DFT results

Crystal, Space group, Functional, Result, experiment
Cr2Se3, R-3c, r2SCAN+rVV10, mass per unit volume 5.72 g/cm^3; cohesive energy 3.94 eV per atom, "Cr2Se3 (M (monoclinic, I2/m), C2/m): density = 5.84 g/cm³ (X-ray density); Cr2Se3 (phase not stated): cohesive energy = 3.47 eV per atom (heats of formation)"
La3ScGe3, C2, r2SCAN meta-GGA, mass per unit volume 5.91 g/cm^3; formation energy with respect to competing phases 85 meV atom⁻¹; cohesive energy 4.81 eV per atom; DOS(E_F) 0.04 per eV per atom, -
NiPd2F6, Pbca, r2SCAN+U, mass per unit volume 6.06 g/cm^3; formation energy with respect to competing phases 19 meV atom⁻¹, -
Ba3CS, Pnma, r2SCAN meta-GGA, mass per unit volume 4.69 g/cm^3; formation energy with respect to competing phases 454 meV atom⁻¹; cohesive energy 3.90 eV per atom; DOS(E_F) 0.32 per eV per atom, -
Cs2Te, I-42d, r2SCAN+rVV10, mass per unit volume 3.59 g/cm^3; formation energy with respect to competing phases 81 meV atom⁻¹; cohesive energy 2.53 eV per atom, Cs2Te (Pnma): density = 4.3 g/cm³ (pycnometric)
ZnGaPO, P2, r2SCAN+rVV10, mass per unit volume 4.78 g/cm^3; formation energy with respect to competing phases 169 meV atom⁻¹; cohesive energy 3.72 eV per atom, -
IrTa2O7, P21/c, r2SCAN+rVV10, mass per unit volume 9.74 g/cm^3; formation energy with respect to competing phases 21 meV atom⁻¹; cohesive energy 6.89 eV per atom; DOS(E_F) 0.17 per eV per atom, -
ScNbF7, Cmmm, r2SCAN+rVV10, mass per unit volume 3.20 g/cm^3; formation energy with respect to competing phases -3 meV atom⁻¹; cohesive energy 5.63 eV per atom, -